With ωB97M-V/SMD//B3LYP-D4, we obtain for the aqueous cleavage of the Ge-H bond of GeH(SiH3)(OH)-H (a cluster model of SiGe) by OH⁻ (3 further explicit waters, etchant at 1 mol/L, associative path) (remark: this method missed its lab check; the change with temperature is unreliable; rough, as its top isn't a saddle; ωB97M-V's barriers for Ge and SiGe are far above those from measured etch rates) a log10 of the Eyring rate per bond in s⁻¹ (80 °C, 1 mol/L of etchant) of -2.8.
With LC-ωPBE-D3(BJ)/SMD//B3LYP-D4, we obtain for the aqueous reaction of H2O2 with Ge(OH)F2-GeH3 (a model cluster for germanium) that oxidizes the Ge–Ge bond (3 further explicit waters, etchant at 1 mol/L, multistep oxidation) (remark: this method missed its lab check; the change with temperature is unreliable; B3LYP-D4 and ωB97M-V disagree, so the saddle may be misplaced; a lower path may exist; ωB97M-V's barriers for Ge and SiGe are far above those from measured etch rates) a log10 of the Eyring rate per bond in s⁻¹ (80 °C, 1 mol/L of etchant) of -9.9.
With ωB97M-V/C-PCM//B3LYP-D4, we obtain for Ge-Si bond breaking by acid hydrolysis (H3O⁺, aqueous) in the GeH(SiH3)(OH)-SiH3 cluster model of SiGe (3 further explicit waters, etchant at 1 mol/L, direct path with no adduct) (remark: this method missed its lab check; the change with temperature is unreliable; a structure keeps a stray imaginary mode; probably too high, as the hydronium must stay beside the bond; ωB97M-V's barriers for Ge and SiGe are far above those from measured etch rates) a log10 of the Eyring rate per bond in s⁻¹ (80 °C, 1 mol/L of etchant) of -17.7 and a log10 of the Eyring rate per bond in s⁻¹ (160 °C, 1 mol/L of etchant) of -13.7.
With r2SCAN-D4/SMD//B3LYP-D4, we obtain for the aqueous cleavage of the Si-P bond of Si(OH)3-PH2 (a cluster model of phosphorus-doped silicon) by F⁻ (3 further explicit waters, etchant at 1 mol/L, associative path) (remark: this method missed its lab check; the change with temperature is unreliable) a log10 of the Eyring rate per bond in s⁻¹ (80 °C, 1 mol/L of etchant) of 6.3.